DFT results

| crystal | symmetry | case | theory | remark | result | experiment |
|---|---|---|---|---|---|---|
| cubic AlAs | - | neutral Al vacancy defect, 54-atom cell | rVV10 | doubtful: the moment doesn't fit the electron count, so bands are partly filled on this k-mesh | net spin magnetization integrated over the cell 1.248 μB; highest spin magnetic moment among all atomic sites 0.108 μB | - |
| Ba2Lu2O5 | No. 123 | substitutional Cl on the O site (6-fold site), 1 in 20 | DD-PBE0 | doubtful | calculated largest gap near E_F 2.096 eV; net spin magnetization integrated over the cell 1 μB | - |
| SrPdP | P213 | Co substituting for Pd, 1 in 8 | DFT-r2SCAN | - | cell parameter a 6.390 Å; average of the 3 shortest interatomic distances from the doping site 2.130 Å; ΔV/V (per-atom volumes) -1.640 % | - |
| BiSbGeO5 | Cm | - | vdW-DF3-opt2 | doubtful: it includes the strain energy of another functional's geometry | excess enthalpy over a mechanical mixture of Cmc21 Bi2GeO5 and Cmc21 Sb2GeO5 5.481 meV/atom | - |
| AuCu4 | I4/mmm | (110) surface, 5.8 Å film | DFT-PBEsol | - | surface energy γ 1.57 J/m² | Cu0.8Au0.2 (alloy): mean surface energy 1.16 J/m² (1123 K) |
| V8Ga4BC3 | No. 160 | - | DFT-r2SCAN | - | calculated band gap 0.00 eV | - |
| Ta5S8 | No. 12 | ultrathin sheet, 2 layers | rev-vdW-DF2 | - | calculated band gap 0.00 eV | - |
| Mn2Fe3Pt2Ni3 | No. 99 | substitutional Au on the Ni site (site 2 of 3), 16.7% Au | DFT-r2SCAN | not the ground state | cell parameter a 2.727 Å; unit-cell parameter c 17.74 Å; average of the 12 shortest interatomic distances from the doping site 2.687 Å; ΔV/V (per-atom volumes) 2.639 % | - |
| CdHg2Zn2Se5 | No. 119 | (100) slab, 4.2 Å film | HISS | - | calculated band gap 2.62 eV | - |
| HgSbAs | No. 160 | (11-20) slab, 3.9 Å film | TM | doubtful: it includes the strain energy of another functional's geometry | surface energy γ 0.42 J/m² | - |
| Na2TlPS4 | No. 121 | (100) slab, 7.0 Å film | DFT-PBEsol | - | valence band maximum below the vacuum level 5.80 eV | - |
| TaNbCo | No. 69 | (110) slab, 4.3 Å film | DFT-PBEsol | - | surface energy γ 2.86 J/m² | - |
| MgZnO2 | Pna21 | (100) surface, 8.5 Å film | DFT-r2SCAN | - | E_vac − E_CBM 3.22 eV | - |
| VW4CN4 | No. 156 | - | r2SCAN+SOC | - | near-Fermi-level density of states (DOS, window half-width ≈ 0.4 eV) 0.397 states/eV per atom | - |
| Mg2CuInS4 | No. 121 | (100) slab, 14.0 Å film | DFT-PBEsol | - | calculated smallest valence-to-conduction band gap at the same k-point 1.292 eV | - |
| SrPtZn | No. 129 | (100) slab, 6.5 Å film | DFT-PBEsol | - | workfunction 3.40 eV | - |